* MgBa₃O₄ (space group P6₃/mmc, #194): rigid-ion Morse (force field) (remark: doubtful: the cell and its end members may not have kept one structure) alloy formation enthalpy from the P63/mmc parent compounds BaO and MgO 309.2 meV atom⁻¹
* Mg₇BaO₈ (space group P-6m2, #187): B1WC (remark: doubtful: it includes the strain energy of another functional's geometry) alloy formation enthalpy from the P63/mmc parent compounds BaO and MgO 240.6 meV atom⁻¹